periodic (001) heterostructure of alternating B1-phase SrO and BaO layers, 2 and 2 cation planes in turn, stress-free by LDA (remark: not checked against measurements) -> energy relative to 0.5 rock-salt SrO + 0.5 rock-salt BaO 56.1 meV per formula unit